Crystal & Symmetry & Method & Magnetic moment per atom [Bohr magnetons per atom] \\
\hline
Cs2 O3 Pu1 & Cmc2₁, no. 36 & r²SCAN+U & 0.00 \\
Ti3 V1 Zn2 & Cmmm, no. 65 & r2SCAN & 0.00 \\
Ce2 Cl1 I1 P1 & P3m1, no. 156 & r²SCAN+rVV10 & 0.00 \\
Ce1 Rb4 Te8 U3 & R3̄m, no. 166 & r²SCAN+rVV10 & 0.62 \\
Ag1 O6 Te1 Ti1 & C2/c, no. 15 & r2SCAN & 0.00 \\
Ac3 Mn2 Na1 O9 & P3̄m1, no. 164 & r²SCAN+U & 0.00 \\
Fe1 Ni2 Ti1 & P4/mmm, no. 123 & r2SCAN & 0.47 \\
La6MnTe2 & P-62m & r²SCAN+rVV10 & 0.04 \\
Am3 Sb1 Te2 & Immm, no. 71 & r²SCAN+rVV10 & 3.33 \\
Ag1 Co1 O8 S2 & P1̄, no. 2 & r²SCAN+U & 0.00 \\
Fe2 Ru1 V1 & F4̄3m, no. 216 & r2SCAN & 1.22 \\
O4 Ti1 V1 & Cmmm, no. 65 & r²SCAN+U & 0.00 \\
Am2 Nb1 O7 Sc1 & Imma, no. 74 & r2SCAN & 1.09 \\
Mg1 Zn6 Zr2 & P6/mmm, no. 191 & r2SCAN & 0.00 \\
C₁₀H₂₂CoN₄O₁₆P₄ & P1̄, no. 2 & r²SCAN+U+rVV10 & 0.05 \\
Fe1 N2 Zr4 & Cmcm, no. 63 & r2SCAN & 0.00 \\